Calculated properties

Task: estimate the r2SCAN meta-GGA result for an O atom (bonded to 2 Ga and 1 Zn at 1.84 to 2.08 Å) in amorphous ternary oxide containing gallium and zinc in a mole ratio of 5 to 1 (undefected host, quenched structure no. 2) (remark: such values missed their lab check; a learned potential made the glass).
Answer: C_Q (e²qQ/h) of ¹⁷O 3.47 MHz and η (EFG) 0.83

Q: What does LAK on r2SCAN geometries give for an O atom (bonded to 3 In and 1 Zn; 3.50 Å from the defect) at interstitial H (charge -1; as a hydroxyl; nearest metals Zn at 2.3 Å, Ga at 2.5 Å, In at 2.7 Å, In at 2.7 Å and In at 2.7 Å) in non-crystalline In–Ga–Zn oxide with [In]:[Ga]:[Zn] = 3:2:1 (remark: such values missed their lab check; a learned potential made the glass; it may ionize in a larger cell; metals trap two of the electrons, and in HSE06 such forms are almost never as stable as charge +1; includes a lasting rearrangement of the glass)?
A: The C_Q (e²qQ/h) of ¹⁷O is -0.97 MHz.

Q: What does r2SCAN meta-GGA give for an O atom (bonded to 2 In, 1 Ga and 1 Zn at 1.84 to 2.25 Å) in InGaZnO4 (amorphous, low density, 5.53 g/cm³) (undefected host, quenched structure no. 2) (remark: such values missed their lab check; a learned potential made the glass)?
A: The C_Q (e²qQ/h) of ¹⁷O is -1.89 MHz and the η (EFG) is 0.72.

Task: estimate the LAK on r2SCAN geometries result for an O atom (bonded to 1 Ga and 3 Zn; 2.99 Å from the defect) at an O vacancy (charge 0; the missing O was bonded to 1 In, 1 Ga and 2 Zn; nearest metals Ga at 1.7 Å, In at 1.9 Å, Zn at 2.0 Å, Zn at 2.6 Å and Ga at 2.8 Å) in non-crystalline In–Ga–Zn oxide with [In]:[Ga]:[Zn] = 2:1:3 (remark: such values missed their lab check; a learned potential made the glass; it may ionize in a larger cell; the sign means little, as η is near 1).
Answer: C_Q (e²qQ/h) of ¹⁷O 1.71 MHz

Task: estimate the r2SCAN meta-GGA result for an O atom (bonded to 1 In and 3 Zn; 3.57 Å from the defect) at interstitial H (charge -1; as H on metal; nearest metals In at 1.9 Å, In at 1.9 Å, In at 3.1 Å, Zn at 3.1 Å and Zn at 3.2 Å) in amorphous ternary oxide containing indium and zinc in a mole ratio of 1 to 2 (remark: such values missed their lab check; a learned potential made the glass; usually not the lowest form at this charge).
Answer: C_Q (e²qQ/h) of ¹⁷O -3.05 MHz and η (EFG) 0.47

Q: What does LAK on r2SCAN geometries give for an O atom (bonded to 3 In and 1 Ga; 3.75 Å from the defect) at an O vacancy holding one H (charge +1; as H on metal; the missing O was bonded to 3 In; nearest metals In at 2.0 Å, In at 2.2 Å, In at 2.5 Å, Ga at 3.4 Å and In at 3.4 Å) in amorphous In-Ga oxide (In:Ga = 1:1) (remark: such values missed their lab check; a learned potential made the glass)?
A: The C_Q (e²qQ/h) of ¹⁷O is 1.09 MHz.

Task: estimate the LAK on r2SCAN geometries result for an O atom (bonded to 1 In and 2 Ga; 3.85 Å from the defect) at interstitial H (charge -1; as a hydroxyl; nearest metals Ga at 2.3 Å, In at 2.4 Å, Ga at 2.6 Å, Zn at 2.6 Å and In at 2.6 Å) in non-crystalline In–Ga–Zn oxide with [In]:[Ga]:[Zn] = 1:2:1 (remark: such values missed their lab check; a learned potential made the glass; metals trap two of the electrons, and in HSE06 such forms are almost never as stable as charge +1; includes a lasting rearrangement of the glass; the sign means little, as η is near 1).
Answer: C_Q (e²qQ/h) of ¹⁷O -4.90 MHz

Task: estimate the r2SCAN meta-GGA result for an O atom (bonded to 2 Ga and 1 Zn; 2.90 Å from the defect) at an O vacancy (charge 0; the missing O was bonded to 2 In and 2 Zn; nearest metals Zn at 1.6 Å, Zn at 1.9 Å, In at 2.1 Å, In at 2.5 Å and Ga at 3.4 Å) in non-crystalline In–Ga–Zn oxide with [In]:[Ga]:[Zn] = 2:1:1 (remark: such values missed their lab check; a learned potential made the glass).
Answer: C_Q (e²qQ/h) of ¹⁷O 4.14 MHz and η (EFG) 0.79

Q: What does HSE06 on r2SCAN geometries give for an O atom (bonded to 3 In; 2.97 Å from the defect) at an O vacancy holding two H (charge 0; as two H on metals; the missing O was bonded to 3 In and 1 Zn; nearest metals In at 2.0 Å, In at 2.5 Å, Zn at 2.5 Å, In at 2.7 Å and In at 2.8 Å) in non-crystalline In–Ga–Zn oxide with [In]:[Ga]:[Zn] = 5:1:3 (remark: such values missed their lab check; a learned potential made the glass; includes a lasting rearrangement of the glass)?
A: The C_Q (e²qQ/h) of ¹⁷O is 4.86 MHz.

Q: What does r2SCAN meta-GGA give for an O atom (bonded to 3 In; to 4 In without the defect; 2.95 Å from the defect) at interstitial H (charge -1; as H on metal; nearest metals In at 1.9 Å, In at 2.0 Å, In at 2.8 Å, In at 2.8 Å and In at 3.1 Å) in amorphous In2O3 (a-In2O3) (remark: such values missed their lab check; a learned potential made the glass; usually not the lowest form at this charge; includes a lasting rearrangement of the glass)?
A: The C_Q (e²qQ/h) of ¹⁷O is 3.55 MHz and the η (EFG) is 0.54.

Q: What does HSE06 on r2SCAN geometries give for an O atom (bonded to 1 Ga and 3 Zn; 3.18 Å from the defect) at an O vacancy (charge 0; the missing O was bonded to 4 Zn; nearest metals Zn at 1.4 Å, Zn at 1.9 Å, Zn at 1.9 Å, Ga at 3.3 Å and Zn at 3.5 Å) in amorphous ternary oxide containing gallium and zinc in a mole ratio of 1 to 5 (remark: such values missed their lab check; a learned potential made the glass)?
A: The C_Q (e²qQ/h) of ¹⁷O is -2.65 MHz.

Task: estimate the r2SCAN meta-GGA result for an O atom (bonded to 3 Ga at 1.82 to 1.92 Å) in amorphous Ga2O3 (defect-free, quenched sample 1) (remark: such values missed their lab check; a learned potential made the glass).
Answer: C_Q (e²qQ/h) of ¹⁷O 5.40 MHz and η (EFG) 0.63